cubic Ba2SrSc [F-43m, #216]
functional: MACE-MPA-0 (machine-learned potential)
remark: without LO-TO splitting
highest zone-center phonon frequency: 95 cm-1